Simulation summary

formula	system	functional	remark	result
dissociative ionization of gaseous CHF2CHF2 into CHF2CF2 + H⁺ + 2 e⁻ by electron impact	parent molecule: 1,1,2,2-tetrafluoroethane	CCSD(T)//ωB97X-D3(BJ)	-	thermodynamic energy threshold E_thr at 0 K 18.02 eV
Ga2O3 (amorphous)	Ga atom (with a share of the trapped electrons; neighbours O at 1.91, 1.93 and 2.07 Å; nearest metal Ga at 2.58 Å; 1.48 Å from the defect) at an O vacancy (charge 0; the missing O was bonded to 3 Ga; nearest metals Ga at 1.5 Å, Ga at 1.7 Å, Ga at 2.2 Å, Ga at 3.3 Å and Ga at 3.5 Å)	LAK ΔSCF on r²SCAN geometries	not checked against measurements; a learned potential made the glass	ΔBE(Ga 2p) relative to the Ga mean in the defect-free film -0.05 eV
N2H4 adsorbed on Ru(0001) precovered with 0.6 cymene per nm²	1.59 nm² cell, cymene: p-cymene	rev-vdW-DF2	-	nearest surface Ru distance from adsorbate N 2.20 angstrom; d(N–H) in the adsorbate 1.03 angstrom; N–N bond length in the adsorbate 1.47 angstrom
AsH3 adsorbed at the bare (-111) face of monoclinic ZrO2	undissociated, 0.75 molecules/nm²	r²SCAN+rVV10	-	Q_Bader(adsorbate), net 0.07 e; vacuum energy level shift on adsorption -0.36 eV
polar orthorhombic (Pca21) Hf0.5Zr0.5O2 with Ti on 6.25% of the cation sites	(111) film at +1% biaxial strain, one quasi-random Hf15Zr15Ti2O64 cell, uniform polarization reversal with the polar and spacer layers swapping roles	r²SCAN+rVV10	not checked against measurements	ΔE between final and initial polarization states, E_final − E_initial, with dopants kept on their original sites 0.1 meV per formula unit; half of the polarisation reversal 2P_s along the c-axis 49.3 μC/cm²; spontaneous polarization in the film thickness direction 28.5 μC/cm²
4H-SiC	erbium dopant on a carbon site, 2a site, CN = 4 (Si), d_avg = 1.89 Å	DD-RSH-CAM	a further charge may be stable; a charge may not be stable; this method missed its lab check	maximum stable charge state 5 e
clean GaAs(001)(2×4)-β2	reaction AsH3(g) → AsH2* + H* (dissociative adsorption) at the two atoms of one dimer (bare As and bare As), top dimer, 2.55 nm² surface cell	transition-state theory on r²SCAN+rVV10	this method missed its lab check on barriers; a higher saddle may lie on the way	lg(r/s⁻¹) per free surface site, gas → TS, 1 Torr, 400 °C -9.1; lg(r/s⁻¹) per free surface site, gas → TS, 1 Torr, 550 °C -6.8; lg(r/s⁻¹) per free surface site, gas → TS, 1 Torr, 700 °C -5.1
α-cristobalite SiO2(101) with 4.9 F per nm²	surface Si atom (bonded to 4 O; 2.4 Å below the surface's top heavy atom; one of 4 alike)	r²SCAN on r²SCAN+rVV10 geometries	-	initial-state Bader charge of Si (no core hole) 3.24 e; Bader charge of Si with the core hole (hole charge included) 3.53 e
interface-adjacent O vacancy for o-Hf0.5Zr0.5O2(100) on a-SiO2	5.0 Å into the amorphous SiO2 from interface 1, total charge 0, reaction: Si-Si + H2O → Si-OH + H-Si	r2SCAN	one path at one site in one model; may include a change elsewhere in the stack; the products have a lower arrangement; the start differs between HSE06 and r2SCAN; not checked against measurements	reaction energy, ΔE -1.28 eV
bare, distorted (100) surface of cubic TaN	surface Ta atom (bonded to 5 N, and to F of the adsorbate; 0.5 Å below the adsorbate-free surface's top heavy atom; one of 3 alike) beside reacted hexafluorobutadiene (split into C4F2 (on N and Ta) and 4 × F (on Ta)), adsorption density 0.65 nm⁻²	r²SCAN ΔSCF on r²SCAN+rVV10 geometries	its lab check passed, but had no case like this; the thin slab distorts; the surface is metastable, as it has a lower form; the slab is probably too thin, so it may be 0.4 eV off; other products may be lower	ΔBE(Ta 4f7/2) vs. the substrate peak 0.24 eV; initial-state term of ΔEB(Ta 4f7/2) relative to the substrate line 0.08 eV; final-state contribution to the Ta 4f7/2 core-level shift relative to the substrate peak 0.16 eV
MeSH adsorbed on TiN(111), with a full layer of O in the places of the next N	undissociated, 1.08 molecules/nm²	rev-vdW-DF2	an idealized termination	minimum S-Ti distance between adsorbate S and surface Ti 2.70 angstrom
amorphous HfO2 with 6.7 OH per nm²	reaction O-H* + HfCl4 → O-HfCl3* + HCl at a full inhibitor layer of butanethiol (bound by BuSH + OH* → C4H9S* + H2O; 3.3 per nm²), 1.19 nm² cell	HSE06-D3(BJ)//r²SCAN+rVV10	not checked against measurements; from a constrained structure, not a true saddle; one patch of a glass that a learned potential made	ΔETS (vs. separated reactants) -0.90 eV; Ea from the adsorbed state 0.78 eV; inhibitor-induced shift in transition-state energy (inhibited minus uninhibited surface, each at its best site) 0.87 eV
prereaction complex for WF6(g) + Si(OSiH3)3(g) → WF5(g) + SiF(OSiH3)3(g)	doublet; second reactant: a molecular model of an E′ centre, which is a threefold Si with an unpaired electron; surface modeled: silica	ωB97X-D3(BJ)	-	entropy change from the isolated reactants at 298 K and 1 bar -162.1 J/(mol K); Hirshfeld fragment charge (first reactant) 0.11 e; spin density summed over the first reactant's atoms 0.00
the reaction Mo(NH2)(OH)* → Mo(NH)(OH)* + H* on Mo/N-terminated β-Mo2N(001)	-	r²SCAN+rVV10//rev-vdW-DF2	this method puts whole depositions too far uphill; the program warned about an electronic state	reaction energy with each species adsorbed separately -0.16 eV
SiH4 on unpassivated amorphous InGaZnO4	undissociated, 0.86 molecules/nm²	ωB97M-V//r²SCAN+rVV10	not checked against measurements; one small patch, and a learned potential made the glass; at best metastable, as a reacted form is lower in r2SCAN+rVV10	adsorption energy, negative when adsorption is favourable -0.59 eV
substitutional Ga at the Σ5(210)[001] symmetric tilt grain boundary in fcc Al	one Ga atom per 0.18 nm² of GB area, tension normal to the GB at 0 K, lateral lattice parameters fixed, 32-site bicrystal, minimum width 4.0 Å, GB spacing 15 Å	r2SCAN	-	mean lateral stress (at the highest normal stress, tension positive) 4.8 GPa; shear stress on the boundary plane (at the highest normal stress) 0.2 GPa